Calculated properties

With HSE06, we obtain for Cd on Sn's site in rutile SnO2 (space group P42/mnm) (charge 0, spin 1, about D2h symmetry, nucleus: Sn with 6 O at 2.05 to 2.07 Å, 2.05 Å from the atom with the most spin, mean of 8 alike) (remark: the isotropic part lacks core polarization) a ¹¹⁹Sn isotropic hyperfine parameter of 84.7 MHz and an A_dip(¹¹⁹Sn) (A∥ = A_iso + 2A_dip) of -1.35 MHz.
With PBEsol on HSE06 geometries, we obtain for a Sn_In-V_P pair in InP (charge +1, spin 1/2, about Cs symmetry, nucleus: Sn with 3 P at 2.61 Å, part of the defect, 3.85 Å from the atom with the most spin) (remark: this charge is never the stable one; the isotropic part lacks core polarization) a ¹¹⁹Sn isotropic hyperfine parameter of -4581 MHz and an A_dip(¹¹⁹Sn) (A∥ = A_iso + 2A_dip) of -37.8 MHz.
Calculations on Au on Si's site next to Sn on Si's site in diamond cubic Si (space group Fd-3m) (charge +1, spin 1, about C3v symmetry, nucleus: Sn with 3 Si at 2.54 Å and 1 Au at 2.70 Å, part of the defect, 2.7 Å from the atom with the most spin) with PBEsol on HSE06 geometries (remark: the ground state is unsure; rough, as it's sensitive to the k-mesh; the isotropic part lacks core polarization) yield a ¹¹⁹Sn isotropic hyperfine parameter of 34.4 MHz and an A_dip(¹¹⁹Sn) (A∥ = A_iso + 2A_dip) of 3.58 MHz.